| Formula | Space group | System | Theory | Remark | Result | experiment |
|---|---|---|---|---|---|---|
| w-boron nitride | - | +2% strain applied along the [0001] axis | vdW-DF-cx | - | strain energy per atom 7.372 meV atom⁻¹; uniaxial stress σ (positive in tension) 19.11 GPa | - |
| Zr₃Si₃N₈ | P6̄, No. 174 | using the Ge₃Si₃N₈ cell parameters | r²SCAN | - | mean clamped-ion dielectric constant 6.186; orientationally averaged refractive index in the long-wavelength limit 2.487 | - |
| ZrPtS₄ | P2/m, No. 10 | - | LDA | doubtful: it includes the strain energy of another functional's geometry | formation enthalpy -1.1 eV atom⁻¹ | - |
| InGa₃Sb₄ | R3m, No. 160 | under 8 GPa | PBE+D3(BJ) | - | V/N 27 A^3/atom | - |
| RbIF2 | R-3m | - | PBEsol | without LO-TO splitting | maximum zone-center phonon frequency (no LO-TO splitting) 445 cm^-1 | - |
| Rb2NiZn3F10 | P-1 | - | r²SCAN | - | largest local magnetic moment (spin contribution) 1.760 μB | - |
| NaMnGaF6 | P-31c | - | PBE+U | - | magnetic moment per atom 0.6 μB/atom | - |
| HfSnSe₄ | - | sheet | PBE | - | WF 6.0 eV | - |
| HfSi₇C₈ | P3m1, No. 156 | - | PBE | - | theoretical Eg 0.9 eV | - |
| HfTi₃O₈ | Cmmm, No. 65 | - | GFN1-xTB (tight binding) | - | V/N 10 A^3/atom | - |
| TaTi2IrO8 | Pmmm | - | r²SCAN | - | theoretical Eg 0.0 eV | - |
| AgCu4As3S4 | Pm | - | PBE | - | shortest Ag–neighbor distance in the first coordination shell 2.445 Å; distance from Ag to its farthest first-shell neighbor 2.774 Å | - |
| BaPbNb₂O₆ | Fm3̄m, No. 225 | - | PBE | - | formation enthalpy -2.5 eV atom⁻¹ | - |
| Rb12IClBr10 | C2/m | at 4.5 GPa | CHGNet 0.3.0+D3(BJ) (machine-learned potential) | - | V/N 30 A^3/atom | - |
| L12 La₃In | Pm3̄m, No. 221 | (110) in-plane biaxial strain of -1% | PBE | without LO-TO splitting | maximum zone-center phonon frequency (no LO-TO splitting) 104 cm^-1 | - |
| IrCu | R3̄m, No. 166 | - | PW91 | - | N(E) within ~0.2 eV of EF 1.103 states/eV per atom; ⟨vF⟩ 3.871 10⁵ m/s | - |
| Y₂GeSnO₇ | Cm, No. 8 | (010) in-plane biaxial strain of -0.75% | LAK | doubtful: it includes the strain energy of another functional's geometry | strain energy per atom 1.006 meV atom⁻¹ | - |
| Mn₆PbGe | P6̄m2, No. 187 | - | PBEsol | - | formation enthalpy 0.2 eV atom⁻¹ | - |
| Cd₄S₃Se | P4̄3m, No. 215 | - | PBE | - | harmonic average of the effective mass of holes over crystal directions 0.246 m₀ | - |
| hafnium titanate | P4/nbm, No. 125 | biaxially strained by -2.4% in the (001) plane, cell otherwise fixed | PBEsol | - | theoretical Eg 3.0 eV | HfTiO4 (orthorhombic, Pbcn): optical gap 3.42 eV (film, as deposited, indirect allowed transition, XPS Hf:Ti 0.48:0.52, optical absorption) |
| W4MoN5 | Amm2 | +1% uniaxial strain along [010] | PBE | - | cell length a 2.892 Å; b-axis length 2.900 Å; lattice parameter c 24.80 Å; ρ 14.39 g/cm^3; mean nearest-neighbor separation 2.193 Å; shortest Mo–neighbor distance in the first coordination shell 2.209 Å | - |
| VTaO₄ | I4̄m2, No. 119 | biaxially strained by -3% in the (110) plane, cell otherwise fixed | PBE | - | N(E) within ~0.2 eV of EF 0.420 states/eV per atom; spin polarisation in the vicinity of the Fermi level 89.77 %; largest local magnetic moment (spin contribution) 1.966 μB | - |
| AlB₃P₄ | P4̄3m, No. 215 | +1.5% strain applied along the [111] axis | LDA | - | harmonic average of the effective mass of holes over crystal directions 0.304 m₀; strain energy per atom 2.441 meV atom⁻¹; uniaxial stress σ (positive in tension) 4.177 GPa | - |
| TiSiC2 | R3m | +0.75% biaxial strain in the (0001) plane | PET-OMat-S+D3(BJ) (machine-learned potential) | - | lowest zone-center optical phonon frequency (negative if imaginary) 149.4 cm^-1 | - |
| GaTaCGe | P3m1 | -2% biaxial strain in the (0001) plane | PBE | - | cell length a 3.281 Å; lattice parameter c 14.59 Å; ρ 8.185 g/cm^3; mean nearest-neighbor separation 2.209 Å; shortest Ga–neighbor distance in the first coordination shell 1.966 Å; distance from Ga to its farthest first-shell neighbor 2.642 Å | - |
| Sc2GaAlO6 | R3 | - | SevenNet-l3i5 (machine-learned potential) | - | formation enthalpy -2.9 eV atom⁻¹ | - |
| BiSbSTe₂ | - | sheet, strained +0.5% along both in-plane axes | PBE+SOC | - | conduction band minimum below the vacuum level 4.8 eV | - |
| VHfTaSe₆ | P3m1, No. 156 | biaxially strained by +3% in the (0001) plane, cell otherwise fixed | optB88-vdW | - | N(E) within ~0.2 eV of EF 0.485 states/eV per atom; spin polarisation in the vicinity of the Fermi level 43.37 %; largest local magnetic moment (spin contribution) 1.347 μB | - |
| HZO | P4̄m2, No. 115 | (110) in-plane biaxial strain of +1% | GW (G₀W₀@PBE) | - | theoretical direct gap Eg,dir 5.846 eV | - |
| Ga₂Al₂N₃P | Cm, No. 8 | +3.6% [010] uniaxial strain, lateral dimensions fixed | MACE-MPA-0 (machine-learned potential) | - | strain energy per atom 10.34 meV atom⁻¹; uniaxial stress σ (positive in tension) 6.690 GPa | - |
| GaAl₂BN₄ | Pm, No. 6 | - | PBE | - | formation enthalpy -0.9 eV atom⁻¹ | - |
| Ni₂Fe₂N | P4/mmm, No. 123 | - | LDA | doubtful: it includes the strain energy of another functional's geometry | formation enthalpy -0.2 eV atom⁻¹ | - |